r2SCAN gives the (11-20) surface plane of 15R-ZnS (ZnS-terminated, with ZnS beneath) a calculated surface electronic gap of 2.76 eV. r2SCAN predicts that the (103) surface of CoPt2 [I4/mmm] (ending in CoPt2 over CoPt2) has a mean tensile surface stress (τ11 + τ22)/2 of 3.0 N/m. r2SCAN gives the (001) surface of Sr2MgAu4Al3 [P-4m2] (ending in Sr over Al and, on the other side, ending in Au over MgAl) a mean E_surf of 1.04 J m⁻² and an isotropic part of the mean tensile surface stress of -0.1 N/m. Experimentally, C (diamond, Fd-3m) has a defect level below the conduction band of 0.6 eV (for P, donor, approximate). r2SCAN gives a P substitutional in C [Fd-3m] a (+1/0) defect level above the top of the valence band of 4.09 eV. r2SCAN predicts that the (101) surface plane of InRhHfMg [P4mm] (In-terminated, with Hf beneath) has an electron work function of 4.2 eV. r2SCAN gives the (110) surface plane of chalcopyrite GaAgSe2 [I-42d] (Se-terminated, with AgGa beneath) a mean tensile surface stress (τ11 + τ22)/2 of 0.7 N/m. HSE06 gives interstitial Sb in chalcopyrite ZnSiSb2 a (+1/0) defect level above the top of the valence band of 0.35 eV, a (+1/0) defect level below the bottom of the conduction band of 0.83 eV, a (0/-1) defect level above the top of the valence band of 0.56 eV and a (0/-1) defect level below the bottom of the conduction band of 0.62 eV. r2SCAN gives the (0001) surface plane of Sn3La5 [P63/mcm] (terminated by a half layer of La, with La3Sn3 beneath) a mean tensile surface stress (τ11 + τ22)/2 of 0.2 N/m.